Simulation summary

| Formula | System | Method | Remark | Harmonic Gibbs free energy of adsorption at 10 Pa and 200 °C [eV] | Harmonic Gibbs free energy of adsorption at 10 Pa and 300 °C [eV] | Harmonic Gibbs free energy of adsorption at 10 Pa and 400 °C [eV] |
|---|---|---|---|---|---|---|
| Al(dmap)I2 adsorbed on Al/Cu-terminated η2-CuAl(001) (axes b < c < a) | dmap: 1-dimethylamino-2-propoxide | rev-vdW-DF2 | this method missed its lab check on binding energies; some starts fell apart, so it may be short-lived | -0.89 | -0.58 | -0.28 |
| chd adsorbed on Al/Ru-terminated RuAl(110) | chd: 1,3-cyclohexadiene | r2SCAN+rVV10//rev-vdW-DF2 | the same calculation in rev-vdW-DF2 missed its lab check on binding energies; the slab's lower magnetic state isn't used | -0.97 | -0.69 | -0.42 |
| adsorbed CH₃NCH₂ on Al-terminated Ni₂Al₃(101̄1) | - | rev-vdW-DF2 | this method missed its lab check on binding energies | -1.16 | -0.88 | -0.61 |
| Al(C₂H₅)₂I on Al/Cu-terminated θ-CuAl₂(101) | - | r2SCAN+rVV10//rev-vdW-DF2 | the same calculation in rev-vdW-DF2 missed its lab check on binding energies; a bond is so stretched that an adsorbate may be little more than its pieces | -0.65 | -0.40 | -0.14 |